Calculated properties

compound  case  functional  remark  calculated thin-slab E_g including surface states prior to reaction [eV]  vacuum-referenced highest occupied level of the unreacted slab [eV]  pre-reaction slab LUMO (vs. vacuum) [eV]
(101)-oriented alpha-cristobalite SiO2 with a silanol number of 4.9 OH/nm2 (all single silanols)  reaction Sn-O-H* + SiH3(NiPr2) → Sn-O-SiH3* + HNiPr2 (next cycle's ligand exchange; following O-H* + SnCl4 → O-SnCl3* + HCl and then O-SnCl3* + H2O → O-SnCl2(OH)* + HCl and then O-SnCl2(OH)* + H2O → O-SnCl(OH)2* + HCl and then O-SnCl(OH)2* + H2O → O-Sn(OH)3* + HCl; the grafted Sn is bonded to one O and one OH of the surface), periodic cell with a 1.63 nm² cross section  HSE06-D3(BJ)//r2SCAN+rVV10  the starting surface has a lower form  6.18  -8.82  -2.64